First-principles data

Ta2W2O11 (space group R-3m), neutral W vacancy (V_W), W-rich limit / r2SCAN+rVV10 / change in net magnetisation 0.0 μB